| Crystal | Space group | Theory | Result |
|---|---|---|---|
| CuBaSb | No. 194 | r²SCAN+rVV10 | plasma frequency ωp 0.78 eV; root-mean-square Fermi velocity 3.29 ×10⁵ m/s; ρ0λ product 297 ×10⁻¹⁶ Ω m²; lowest plasma frequency ωp 0.48 eV; maximum plasma energy ħω_p 0.90 eV; electrical resistivity times electron mean free path (ρ·λ) for transport along the best axis 242 ×10⁻¹⁶ Ω m² |
| Y2CmN3 | P-3m1 | DFT (r2SCAN) | plasma frequency ωp 1.16 eV; root-mean-square Fermi velocity 4.68 ×10⁵ m/s; ρ0λ product 192 ×10⁻¹⁶ Ω m²; lowest plasma frequency ωp 1.08 eV; maximum plasma energy ħω_p 1.19 eV; electrical resistivity times electron mean free path (ρ·λ) for transport along the best axis 184 ×10⁻¹⁶ Ω m² |
| BiY4SbSe2 | No. 10 | r²SCAN+rVV10 | plasma frequency ωp 3.92 eV; root-mean-square Fermi velocity 6.37 ×10⁵ m/s; ρ0λ product 21.4 ×10⁻¹⁶ Ω m²; lowest plasma frequency ωp 3.88 eV; maximum plasma energy ħω_p 3.99 eV; electrical resistivity times electron mean free path (ρ·λ) for transport along the best axis 20.9 ×10⁻¹⁶ Ω m² |
| InRu5Y2Si2 | No. 127 | DFT (r2SCAN) | plasma frequency ωp 3.16 eV; root-mean-square Fermi velocity 3.55 ×10⁵ m/s; ρ0λ product 20.0 ×10⁻¹⁶ Ω m²; lowest plasma frequency ωp 2.19 eV; maximum plasma energy ħω_p 4.52 eV; electrical resistivity times electron mean free path (ρ·λ) for transport along the best axis 10.8 ×10⁻¹⁶ Ω m² |
| Hg4Ba | No. 139 | DFT (r2SCAN) | plasma frequency ωp 3.94 eV; root-mean-square Fermi velocity 6.46 ×10⁵ m/s; ρ0λ product 22.2 ×10⁻¹⁶ Ω m²; lowest plasma frequency ωp 3.58 eV; maximum plasma energy ħω_p 4.11 eV; electrical resistivity times electron mean free path (ρ·λ) for transport along the best axis 20.8 ×10⁻¹⁶ Ω m² |
| NbCrMnAl | F-43m | DFT (r2SCAN) | plasma frequency ωp 0.44 eV; root-mean-square Fermi velocity 2.80 ×10⁵ m/s; ρ0λ product 804 ×10⁻¹⁶ Ω m²; spin polarisation of the current -100 % |
| Ga4CuCa5 | No. 123 | DFT (r2SCAN) | plasma frequency ωp 5.63 eV; root-mean-square Fermi velocity 7.81 ×10⁵ m/s; ρ0λ product 13.1 ×10⁻¹⁶ Ω m²; lowest plasma frequency ωp 5.03 eV; maximum plasma energy ħω_p 5.90 eV; electrical resistivity times electron mean free path (ρ·λ) for transport along the best axis 11.5 ×10⁻¹⁶ Ω m² |
| Zn2Rh2La | No. 139 | DFT (r2SCAN) | plasma frequency ωp 4.09 eV; root-mean-square Fermi velocity 5.73 ×10⁵ m/s; ρ0λ product 17.7 ×10⁻¹⁶ Ω m²; lowest plasma frequency ωp 3.64 eV; maximum plasma energy ħω_p 4.87 eV; electrical resistivity times electron mean free path (ρ·λ) for transport along the best axis 13.2 ×10⁻¹⁶ Ω m² |
| GaAuAgCu | No. 216 | DFT (r2SCAN) | plasma frequency ωp 8.45 eV; root-mean-square Fermi velocity 12.6 ×10⁵ m/s; ρ0λ product 8.67 ×10⁻¹⁶ Ω m² |
| ZnCaSi | No. 194 | DFT (r2SCAN) | plasma frequency ωp 1.54 eV; root-mean-square Fermi velocity 3.61 ×10⁵ m/s; ρ0λ product 92.4 ×10⁻¹⁶ Ω m²; lowest plasma frequency ωp 1.22 eV; maximum plasma energy ħω_p 1.67 eV; electrical resistivity times electron mean free path (ρ·λ) for transport along the best axis 91.6 ×10⁻¹⁶ Ω m² |
| CrCoNiRh | Pmmm | DFT (r2SCAN) | plasma frequency ωp 4.72 eV; root-mean-square Fermi velocity 3.93 ×10⁵ m/s; ρ0λ product 9.53 ×10⁻¹⁶ Ω m²; lowest plasma frequency ωp 4.55 eV; maximum plasma energy ħω_p 5.02 eV; electrical resistivity times electron mean free path (ρ·λ) for transport along the best axis 8.84 ×10⁻¹⁶ Ω m² |
| Al2Ni2Sc | No. 129 | DFT (r2SCAN) | plasma frequency ωp 4.40 eV; root-mean-square Fermi velocity 4.57 ×10⁵ m/s; ρ0λ product 11.8 ×10⁻¹⁶ Ω m²; lowest plasma frequency ωp 2.69 eV; maximum plasma energy ħω_p 5.04 eV; electrical resistivity times electron mean free path (ρ·λ) for transport along the best axis 8.92 ×10⁻¹⁶ Ω m² |
| FeMn3Y2Ge4 | No. 115 | DFT (r2SCAN) | plasma frequency ωp 2.08 eV; root-mean-square Fermi velocity 2.46 ×10⁵ m/s; ρ0λ product 30.6 ×10⁻¹⁶ Ω m²; lowest plasma frequency ωp 1.77 eV; maximum plasma energy ħω_p 2.22 eV; electrical resistivity times electron mean free path (ρ·λ) for transport along the best axis 25.7 ×10⁻¹⁶ Ω m² |
| Sr2Ir12Si7 | P-3 | DFT (r2SCAN) | plasma frequency ωp 2.45 eV; root-mean-square Fermi velocity 3.10 ×10⁵ m/s; ρ0λ product 26.8 ×10⁻¹⁶ Ω m²; lowest plasma frequency ωp 1.81 eV; maximum plasma energy ħω_p 3.37 eV; electrical resistivity times electron mean free path (ρ·λ) for transport along the best axis 14.4 ×10⁻¹⁶ Ω m² |
| InZrIr2 | No. 47 | DFT (r2SCAN) | plasma frequency ωp 5.06 eV; root-mean-square Fermi velocity 8.34 ×10⁵ m/s; ρ0λ product 16.3 ×10⁻¹⁶ Ω m²; lowest plasma frequency ωp 2.30 eV; maximum plasma energy ħω_p 7.06 eV; electrical resistivity times electron mean free path (ρ·λ) for transport along the best axis 8.38 ×10⁻¹⁶ Ω m² |
| Zr6Ni20P13 | P-6 | DFT (r2SCAN) | plasma frequency ωp 1.66 eV; root-mean-square Fermi velocity 1.63 ×10⁵ m/s; ρ0λ product 33.7 ×10⁻¹⁶ Ω m²; lowest plasma frequency ωp 1.15 eV; maximum plasma energy ħω_p 2.38 eV; electrical resistivity times electron mean free path (ρ·λ) for transport along the best axis 17.9 ×10⁻¹⁶ Ω m² |